| formula | space group | method | result |
|---|---|---|---|
| Ca$_2$HfH$_8$ | Imm2 | DFT-r2SCAN | electron effective mass along c 0.92 mₑ; electron effective mass along the a axis 1.1 mₑ; electron effective mass along the b axis 1.5 mₑ |
| RbIn$_3$S$_5$ | P2/m | r2SCAN+rVV10 | electron effective mass in a direction tilted 9 degrees from the c axis 0.69 mₑ; effective electron mass m*$_e$ (⊥ to that direction) 0.44 mₑ |
| C$_6$H$_{16}$Cl$_2$N$_{12}$O | Cmc2$_1$ | r2SCAN+rVV10 | electron effective mass along the b axis 2.6 mₑ; electron effective mass along c 2.7 mₑ; electron effective mass along the a axis 3.9 mₑ |
| BaZn$_2$F$_6$ | P-31m | DFT-r2SCAN | electron effective mass in the ab plane 0.52 mₑ; electron effective mass along c 0.57 mₑ |
| Rb$_2$NiRhF$_6$ | I4/mmm | r2SCAN+U | electron effective mass in the ab plane 1.9 mₑ |
| Li$_4$ZnH$_6$ | Cc | DFT-r2SCAN | effective electron mass at 8° to the ab-plane normal 0.95 mₑ; electron effective mass along the b axis 1.1 mₑ; electron mass 8° off the a-axis 1.8 mₑ |
| HoTm$_2$YN$_4$ | P2/m | DFT-r2SCAN | effective mass m$_n$* for electrons 2° away from [10−1] 0.21 mₑ; effective electron mass m*$_e$ (⊥ to that direction) 0.20 mₑ |
| K$_3$Nb$_3$O$_6$(BO$_3$)$_2$ | P31m | DFT-r2SCAN | electron effective mass in the ab plane 1.1 mₑ; electron effective mass along c 0.48 mₑ |
| NaTl$_2$SbO$_6$ | R3 | DFT-r2SCAN | electron effective mass in the ab plane 0.24 mₑ; electron effective mass along c 0.26 mₑ |
| CaAu$_2$F$_8$ | I422 | DFT-r2SCAN | electron effective mass in the ab plane 4.5 mₑ; electron effective mass along c 1.3 mₑ |
| plutonium(IV) selenite | P2$_1$/c | DFT-r2SCAN | electron mass 4° off the a-axis 12 mₑ; electron effective mass along the b axis 40 mₑ |
| Ag2BeSiTe4 | I-4 | r2SCAN+rVV10 | electron effective mass in the ab plane 0.31 mₑ; electron effective mass along c 0.39 mₑ |
| SrFeNpO$_5$ | C2/c | r2SCAN+U | electron effective mass in a direction tilted 2 degrees from the c axis 1.0 mₑ; electron effective mass along the b axis 6.4 mₑ; m$_e$* (2° from a*) 11 mₑ |
| C$_8$H$_{12}$I$_2$ | C2/c | r2SCAN+rVV10 | electron effective mass along the b axis 1.6 mₑ; effective mass m$_n$* for electrons 5° away from [10−1] 1.7 mₑ; effective mass m$_n$* for electrons 4° away from [101] 4.7 mₑ |
| CuMnBr$_3$ | P2$_1$/m | r2SCAN+U+rVV10 | effective mass m$_n$* for electrons 4° away from [101] 0.31 mₑ; electron effective mass along the b axis 0.36 mₑ; effective mass m$_n$* for electrons 16° away from [10−1] 0.41 mₑ |
| Cd(BF$_4$)I | C2/m | r2SCAN+rVV10 | electron effective mass in a direction tilted 9 degrees from the c axis 0.45 mₑ; m$_e$* (9° from a*) 0.65 mₑ; electron effective mass along the b axis 0.75 mₑ |
| Rb$_3$NaCu$_2$F$_9$ | P-3m1 | DFT-r2SCAN | electron effective mass in the ab plane 18 mₑ |
| C$_{10}$H$_{23}$NOZn | P-1 | r2SCAN+rVV10 | effective mass m$_n$* for electrons 19° away from [101] 0.70 mₑ; effective mass m$_n$* for electrons 22° away from [01−1] 1.2 mₑ; m$_e$* (17° from a*) 4.2 mₑ |
| MgInMoO$_4$ | Imma | r2SCAN+U | electron effective mass along the a axis 0.35 mₑ; electron effective mass along c 0.36 mₑ; electron effective mass along the b axis 0.37 mₑ |
| C$_{12}$H$_{10}$ClF$_3$O$_3$ | P-1 | r2SCAN+rVV10 | conduction-band effective mass at 3° to the b direction 9.3 mₑ |
| Ac3BiSn4O14 | R-3m | DFT-r2SCAN | electron effective mass in the ab plane 0.53 mₑ; electron effective mass along c 0.37 mₑ |
| Ag$_4$ZrS$_4$ | I-42m | DFT-r2SCAN | electron effective mass in the ab plane 0.45 mₑ; electron effective mass along c 0.62 mₑ |
| Bi$_7$Fe$_3$Ti$_3$O$_{21}$ | Cm | r2SCAN+U | electron effective mass along the b axis 3.3 mₑ; electron effective mass along the a axis 4.2 mₑ |
| C$_6$H$_{11}$NO$_3$S | C2 | r2SCAN+rVV10 | electron mass 2° off the a-axis 1.7 mₑ; electron effective mass along the b axis 2.1 mₑ; effective electron mass at 2° to the ab-plane normal 32 mₑ |